Computed values

- PrPd2Cu3 (Imm2), (101) face: RPBE OH adsorption energy (RPBE) -0.51 eV
- PdAsSe (P2_13), (100) face, slab: large: RPBE OH adsorption energy (RPBE) 0.37 eV
- Zr3Hg (Pm-3n): RPBE (remark: −2.24 eV and −1.82 eV on other faces) OH adsorption energy (RPBE) -2.078 eV
- La2Pd4Al3 (Cmce), (010) surface, slab: large: RPBE OH adsorption energy (RPBE) -1.99 eV
- In3Te2 (R-3m), (01-15) face: RPBE (remark: relaxed again to a volume 10% larger than its try's) OH adsorption energy (RPBE) 0.15 eV, OOH adsorption energy (RPBE) 3.55 eV, E_ads(OH) − E_ads(OOH) (RPBE) -3.405 eV
- Sr3IrZn3 (C2/m), (20-1) face: RPBE OH adsorption energy (RPBE) -1.71 eV, chlorine adsorption energy calculated with the RPBE functional -2.67 eV, ΔE(*Cl) − ΔE(*OH) (GGA-RPBE) -0.968 eV
- Ni2TiO4 (Fd-3m), (100) face, slab: large: RPBE OH adsorption energy (RPBE) 0.49 eV
- YMo6Se8 (R-3), (10-11) surface, slab: large: RPBE OH adsorption energy (RPBE) -0.801 eV
- Ti3Nb2MoB4 (Amm2): RPBE (remark: −2.01 eV and −2.18 eV on other faces) OH adsorption energy (RPBE) -2.478 eV
- MoGa2 (Cmcm), (131) face, slab: large: RPBE OH adsorption energy (RPBE) -0.356 eV
- B2 ZrCo (Pm-3m), (110) face: RPBE OH adsorption energy (RPBE) -1.62 eV
- La4Bi3Te (I4/mmm), slab: large: RPBE OH adsorption energy (RPBE) -1.05 eV, OOH adsorption energy (RPBE) 2.20 eV, E_ads(OH) − E_ads(OOH) (RPBE) -3.246 eV
- PtB (R-3m), (01-12) surface: RPBE OH adsorption energy (RPBE) -0.87 eV, OOH adsorption energy (RPBE) 2.60 eV, E_ads(OH) − E_ads(OOH) (RPBE) -3.47 eV
- CdAl4As4Se (R3m), (11-20) face: RPBE OH adsorption energy (RPBE) -0.26 eV, H2O adsorption energy (RPBE) -0.88 eV, E_ads(OH) − E_ads(H2O) (RPBE) 0.62 eV
- ZnNiGeO4 (P4_122), (001) face, slab: large: RPBE OH adsorption energy (RPBE) 0.48 eV
- NbAu3 (Pmmn), (201) face, slab: large: RPBE OH adsorption energy (RPBE) -0.87 eV, OOH adsorption energy (RPBE) 2.60 eV, E_ads(OH) − E_ads(OOH) (RPBE) -3.471 eV
- BaMn3O6 (C2/m), (010) face: RPBE OH adsorption energy (RPBE) 0.47 eV, OOH adsorption energy (RPBE) 3.66 eV, E_ads(OH) − E_ads(OOH) (RPBE) -3.192 eV
- TaRuSi (Ima2), slab: large: RPBE OH adsorption energy (RPBE) -1.458 eV
- eta2-CuAl (C2/m): RPBE (remark: −1.21 eV and −1.55 eV on other faces) OH adsorption energy (RPBE) -1.33 eV
- Cs4RuO4 (C2/m), (20-1) face, slab: large: RPBE (remark: relaxed again to a c axis 9% longer than its try's) OH adsorption energy (RPBE) -0.84 eV, OOH adsorption energy (RPBE) 2.00 eV, E_ads(OH) − E_ads(OOH) (RPBE) -2.846 eV
- Ti3S (Cmcm): RPBE (remark: −2.56 eV on another face) OH adsorption energy (RPBE) -1.95 eV
- InTaSe2 (P-6m2), (0001) face: RPBE (remark: relaxed again to a volume 9% larger than its try's) OH adsorption energy (RPBE) 0.34 eV
- CuNiSe2 (P-1), (010) face: RPBE OH adsorption energy (RPBE) 1.01 eV, OOH adsorption energy (RPBE) 4.25 eV, E_ads(OH) − E_ads(OOH) (RPBE) -3.246 eV
- BaAu4Zn6 (P-6m2): RPBE (remark: −1.33 eV on another face) OH adsorption energy (RPBE) -0.72 eV
- CrGa2 (I4/mmm), (110) face, slab: large: RPBE OH adsorption energy (RPBE) -0.124 eV
- LaSnO (P4/nmm), (102) face: RPBE OH adsorption energy (RPBE) -1.47 eV
- CaIrZn3 (P4/nmm), (100) face: RPBE OH adsorption energy (RPBE) -0.85 eV, chlorine adsorption energy calculated with the RPBE functional -1.56 eV, ΔE(*Cl) − ΔE(*OH) (GGA-RPBE) -0.709 eV
- Mg8Au6Al (R-3), (2-1-13) face: RPBE OH adsorption energy (RPBE) -0.77 eV
- Mo3Ru (Pm-3n), (211) face: RPBE OH adsorption energy (RPBE) -0.98 eV
- LaY3O6 (Ia-3), (111) face, slab: large: RPBE OH adsorption energy (RPBE) 0.76 eV
- MgIr6Ga5 (Cmmm): RPBE OH adsorption energy (RPBE) -0.06 eV, OOH adsorption energy (RPBE) 3.29 eV, E_ads(OH) − E_ads(OOH) (RPBE) -3.347 eV
- Pd3Se4 (Fd-3m), (111) surface: RPBE OH adsorption energy (RPBE) 0.86 eV, OOH adsorption energy (RPBE) 3.84 eV, E_ads(OH) − E_ads(OOH) (RPBE) -2.979 eV